methylated amorphous SiO2 (a model of SiOCH), with 2.8 Si-CH3 and 1.4 OH per nm², reaction OH* + Si(OH)(OtBu)3 → C12H27O4Si* + H2O (Si(OH)(OtBu)3 = tris(tert-butoxy)(hydroxy)silane) at a full inhibitor layer of (dimethylamino)trimethylsilane (bound by SiMe3(NMe2) + H* → SiC3H9* + C2H7N; 0.7 per nm²), 1.45 nm² cell by r²SCAN+rVV10 (remark: one patch of a glass that a learned potential made; the slab may have a lower form) → smaller reactive H-O separation at the transition state 1.08 Å, longer of the two reacting H-O distances at the TS 1.39 Å, smaller reactive Si-O separation at the transition state 1.75 Å, longer of the two reacting Si-O distances at the TS 2.06 Å